Simulation summary

r2SCAN predicts that an O atom (bonded to 2 In and 1 Zn; 3.99 Å from the defect) at interstitial H (charge +1; as a hydroxyl; nearest metals Ga at 2.3 Å, Zn at 2.6 Å, Zn at 2.8 Å, Ga at 3.3 Å and In at 3.5 Å) in amorphous InGaZnO4 of low density (5.24 g/cm³) (remark: such values missed their lab check; a learned potential made the glass) has a ¹⁷O C_Q of 5.07 MHz and an EFG tensor asymmetry of 0.45. r2SCAN+rVV10 gives bis(ethylcyclopentadienyl)ruthenium adsorbed on a full inhibitor layer of acetylacetone (enol) (bound by Hacac → C5H7O2* + H*; 0.7 per nm²) on amorphous SiO2 with 4.1 OH/nm² (supercell area of 1.45 nm²) (remark: not checked against measurements; one patch of a glass that a learned potential made; the slab has a lower form) a non-dissociative adsorption energy (negative if bound) of -1.05 eV.